At the r2SCAN+U level, perovskite CaCrO$_{3}$ shows a density of 4.44 g/cm³ and an energy above competing phases of 47 meV/atom.

At the r2SCAN+U level, Sr2CrOsO6 [P-3m1] shows a density of 6.95 g/cm³ and an energy above competing phases of 29 meV/atom.

According to DFT-r2SCAN, YPtGe [Imm2, No. 44] has a density of 10.12 g/cm³, an energy above competing phases of 25 meV/atom, a cohesive energy of 5.77 eV/atom and a states at Fermi level of 0.61 per eV per atom.

At the r2SCAN+U level, Ru$_{2}$VO$_{5}$ [Pm, No. 6] shows a density of 6.20 g/cm³, an energy above competing phases of 260 meV/atom and a states at Fermi level of 0.11 per eV per atom.

According to DFT-r2SCAN, La$_{4}$GdO$_{7}$ [R$\bar{3}$m, No. 166] has a density of 6.98 g/cm³, an energy above competing phases of 97 meV/atom and a cohesive energy of 6.79 eV/atom.

According to DFT-r2SCAN, NiZn$_{3}$ [Pm$\bar{3}$m, No. 221] has a density of 8.42 g/cm³, an energy above competing phases of 43 meV/atom, a cohesive energy of 2.43 eV/atom and a states at Fermi level of 0.34 per eV per atom.

According to r2SCAN+rVV10, Tl$_{2}$Te$_{3}$O$_{7}$ [P$\bar{1}$, No. 2] has a density of 7.12 g/cm³, an energy above competing phases of 3 meV/atom and a cohesive energy of 3.76 eV/atom.

According to r2SCAN+rVV10, Cr2RuS5 [P-1] has a density of 4.49 g/cm³, an energy above competing phases of 185 meV/atom, a cohesive energy of 4.45 eV/atom and a states at Fermi level of 0.09 per eV per atom.

According to r2SCAN+rVV10, Zn2SnSiN4 [P42/nnm] has a density of 5.78 g/cm³, an energy above competing phases of 262 meV/atom and a cohesive energy of 4.18 eV/atom.

At the DFT-r2SCAN level, In$_{3}$Ge$_{2}$ [P$\bar{3}$, No. 147] shows a density of 6.45 g/cm³, a cohesive energy of 2.95 eV/atom and a states at Fermi level of 0.27 per eV per atom.

At the r2SCAN+rVV10 level, NiBBi [Pnma, No. 62] shows a density of 9.38 g/cm³, an energy above competing phases of 326 meV/atom, a cohesive energy of 4.43 eV/atom and a states at Fermi level of 0.42 per eV per atom.

According to DFT-r2SCAN, Y$_{4}$MgIrSi$_{2}$ [I4/mcm, No. 140] has a density of 5.65 g/cm³, an energy above competing phases of 75 meV/atom, a cohesive energy of 5.04 eV/atom and a states at Fermi level of 0.28 per eV per atom.

At the DFT-r2SCAN level, CuGa$_{2}$RhS$_{5}$ [P1, No. 1] shows a density of 4.42 g/cm³, an energy above competing phases of -14 meV/atom and a cohesive energy of 4.04 eV/atom.

According to DFT-r2SCAN, TbTiVN$_{4}$ [Pna2$_{1}$, No. 33] has a density of 5.59 g/cm³ and an energy above competing phases of 147 meV/atom.

At the DFT-r2SCAN level, Hf$_{2}$Mn$_{3}$Co [P6$_{3}$/mmc, No. 194] shows a density of 10.43 g/cm³, an energy above competing phases of 46 meV/atom, a cohesive energy of 4.73 eV/atom and a states at Fermi level of 0.40 per eV per atom.

At the r2SCAN+U+rVV10 level, Bi$_{2}$CuCoO$_{6}$ [Pnma, No. 62] shows a density of 8.04 g/cm³ and an energy above competing phases of 39 meV/atom.